We ran DFT (r2SCAN) on SrCuO3 (space group Pm-3m) and found that its cell volume per atom is 11.2 Å3/atom.